DFT results

* Tl4As2S5 (Cm), wavelength: 2090: at 2090 nm, r2SCAN carried to HSE06's gap by Miller's rule maximum phase-matched d_eff at 2090 nm 14.22 pm/V, nonlinear optical figure of merit d²/n³ for phase matching at 2090 nm 9.14 pm²/V², Kurtz–Perry effective NLO coefficient d_KP at a fundamental wavelength of 2090 nm 19.81 pm/V, largest second-harmonic d coefficient for all-parallel polarisations at a fundamental wavelength of 2090 nm 29.70 pm/V